- MoCl4 on CH3/Mo(110) at a precoverage of 7.1 CH3/nm², 1.12 nm² surface supercell: rev-vdW-DF2 (remark: this method missed its lab check on clean surfaces; an adsorbed state may be short-lived; it may split as it lands) adsorption energy difference from the bare surface (positive if weaker) 3.43 eV
- Rh(CH2CHCH2)2 on CO/Rh(111) at a precoverage of 5.7 CO/nm², 1.57 nm² surface supercell: rev-vdW-DF2 (remark: this method missed its lab check on clean surfaces; the clean surface's cell may differ in width) adsorption energy difference from the bare surface (positive if weaker) -0.18 eV
- Ir(C2H4)2(acac) adsorbed on Ir(211) precovered with 4.4 Al per nm², 1.82 nm² cell, acac: acetylacetonate: RPBE//rev-vdW-DF2 (remark: the same calculation in rev-vdW-DF2 missed its lab check on clean surfaces; an adsorbed state may be short-lived; it may split as it lands) adsorption energy difference from the bare surface (positive if weaker) -0.12 eV
- Al(CH3)2Cl adsorbed on the Al-terminated (001) face of θ-CuAl2 after nitrogen preadsorption to 10.9 atoms per nm², 1.46 nm² surface supercell: RPBE//rev-vdW-DF2 (remark: the same calculation in rev-vdW-DF2 missed its lab check on clean surfaces; the surface itself rearranges; may include a further rebuilding of the surface; it binds differently on the clean surface) adsorption energy difference from the bare surface (positive if weaker) -0.73 eV
- adsorbed NO on a ruthenium (0001) surface already covered with 1.3 ethylbenzene molecules per square nanometer, 1.59 nm² cell, PhEt: ethylbenzene: rev-vdW-DF2 (remark: this method missed its lab check on clean surfaces; the clean surface's cell may differ in width) adsorption energy difference from the bare surface (positive if weaker) -0.09 eV
- Ti(C6H6) adsorbate on the silicon-terminated (111) face of C54-structured TiSi2 already covered by 17.6 additional silicon atoms per square nanometer, 1.82 nm² surface supercell: r2SCAN+rVV10//rev-vdW-DF2 (remark: the same calculation in rev-vdW-DF2 missed its lab check on clean surfaces; the surface itself rearranges; the layer rearranges into a lower form than its reference; an adsorbed state may be short-lived; the layer is metastable; the clean surface's cell may differ in width) adsorption energy difference from the bare surface (positive if weaker) -0.14 eV
- Ni(iPr-amd)2 adsorbed on Al/Ni-terminated NiAl(110) precovered with 8.5 H per nm², 1.64 nm² cell, iPr-amd: N,N'-diisopropylacetamidinate: RPBE//rev-vdW-DF2 (remark: the same calculation in rev-vdW-DF2 missed its lab check on clean surfaces; it binds differently on the clean surface) adsorption energy difference from the bare surface (positive if weaker) 0.94 eV
- SiHCl3 adsorbed on Si-terminated tetragonal MoSi2(112) precovered with 12.1 O per nm², 1.24 nm² cell: r2SCAN+rVV10//rev-vdW-DF2 (remark: the same calculation in rev-vdW-DF2 missed its lab check on clean surfaces; the surface itself rearranges; the layer has a lower arrangement that the search missed; may include a further rebuilding of the surface; it binds differently on the clean surface) adsorption energy difference from the bare surface (positive if weaker) -0.15 eV
- H/CoSi(100) (Co/Si termination, Si precoverage 14.1 nm⁻²), 1.56 nm² surface supercell: rev-vdW-DF2 (remark: this method missed its lab check on clean surfaces; the clean surface's cell may differ in width) adsorption energy difference from the bare surface (positive if weaker) -0.23 eV